DFT results

* triclinic F<sub>6</sub>GaTi [P-1, No. 2]: HSE06 hybrid DFT (remark: the magnetic order is undecided) magnetic moment per atom 0.12 Bohr magnetons per atom
* Sc3O4F [Pnma]: HSE06 hybrid DFT calculated smallest direct band-gap energy E<sub>g</sub>,dir 6.52 eV
* Cd2TaN3 [Cmc21]: r2SCAN meta-GGA shear elastic modulus 41 GPa, elastic modulus 110 GPa
* BaIn2Se2 [R-3m]: r²SCAN+rVV10 magnetic moment per atom 0.00 Bohr magnetons per atom